Simulation summary

Calculations on PbMoO4 (P213) with derived from HSE06, and from the study of self-trapping (r2SCAN, with the carrier's self-interaction removed) yield a theoretical band-gap energy reduced by the depth of the small hole polaron level of 3.17 eV.